First-principles data

formula & system & functional & remark & result \\
\hline
vacuum-separated HfO₂ (101) slab containing 5 cation planes and constructed from the tetragonal structure (space group P42/nmc) & indexed with a = 3.6 Å, b = 3.6 Å, c = 5.2 Å, 4 × (O → NH) per 45 Å² on each surface & r2SCAN+rVV10 & the same calculation in HSE06 missed its lab check; it may have no barrier to the lower form; sensitive to the arrangement of H; only metastable; the k-mesh can miss a band edge & ionisation energy (from the bulk band edge, mean of both faces) 6.04 eV \\
a free-standing (-101) film of 8 cation layers cut from monoclinic (P21/c) ZrO2 & with 1 × (O replaced by 2 Cl) on each face per 35 Å² cell & one-shot HSE06 on r2SCAN+rVV10 orbitals and geometries & this method missed its lab check; the k-mesh can miss a band edge & ionisation energy (from the bulk band edge, mean of both faces) 9.73 eV \\
free-standing (100) slab of polar orthorhombic (Pca21) Hf₀.₅Zr₀.₅O₂ with 8 cation layers & polar direction c, Hf/Zr/Hf/Zr plane sequence, each surface loses 2 O per 26 Å² cell and gains 2 F per O lost & HSE06 on r2SCAN+rVV10 geometries & this method missed its lab check; the k-mesh can miss a band edge & ionisation energy (from the bulk band edge, polarization's positive face) 10.17 eV; ionisation energy (from the bulk band edge, polarization's negative face) 10.40 eV \\